Calculated properties

compound	symmetry	system	functional	remark	surface energy per unit area [J/m²]	expt.
chalcopyrite GeP2Zn(101) surface	-	-	r²SCAN	-	0.94	-
orthorhombic Ni2O5P(102) surface	No. 62	-	r²SCAN	-	1.03	-
cubic NPt2Zr4(110) surface	No. 227	-	r²SCAN	-	2.18	-
tetragonal Au2Cu3(100) surface	No. 83	-	r²SCAN	-	1.29	Cu0.6Au0.4 (alloy): mean surface energy = 0.93 J/m² (1123 K)
monoclinic LiMn3O6(101) surface	No. 8	-	r²SCAN	may be polar	0.94	-
MnZr15O32	P1	(02-1) surface	r²SCAN	-	1.33	-
orthorhombic Hg3S2Te(001) surface	No. 44	-	r2SCAN+rVV10	-	0.27	-
monoclinic Hf15O32Tc(010) surface	No. 8	-	r²SCAN	-	1.41	-
cubic CMg2Sc6(331) surface	No. 225	-	r2SCAN+rVV10	-	1.46	-
orthorhombic GaS4Y6(130) surface	No. 63	-	r2SCAN+rVV10	-	1.02	-
MgCd2Te2S	Imm2	(100) surface	r2SCAN+rVV10	-	0.37	-
Sc2AlSi2	P4/mbm	(310) surface	r²SCAN	-	1.34	-
orthorhombic MgSiN2	Pna21	(110) surface	r2SCAN+rVV10	-	2.34	-
rhombohedral O3SbSc(11-20) surface	No. 160	-	r2SCAN+rVV10	-	1.30	-
monoclinic Ag3BiSe4(001) surface	No. 12	-	r2SCAN+rVV10	-	0.60	-
triclinic Ca16MnO32Si7(100) surface	No. 1	-	r²SCAN	-	1.04	-
orthorhombic Bi2CaO9Ta2(111) surface	No. 36	-	r²SCAN	-	1.01	-
hexagonal AlNi2Tb(10-13) surface	No. 194	non-spin-polarized	r²SCAN	-	1.54	-
trigonal As2CoO6(11-22) surface	No. 162	-	r2SCAN+U+rVV10	-	1.35	-
orthorhombic AuCs3Si4(120) surface	No. 59	-	r²SCAN	may be polar	0.29	-
tetragonal Ge3Ta5(310) surface	No. 140	-	r²SCAN	-	2.24	-
Cr2TeO6	P42/mnm	(110) surface	r²SCAN	-	1.25	-
monoclinic CdO32Pb7Ti12(11-1) surface	No. 8	-	r2SCAN+rVV10	-	0.87	-
rhombohedral Dy2PdZn16(10-11) surface	No. 160	-	r²SCAN	-	1.28	-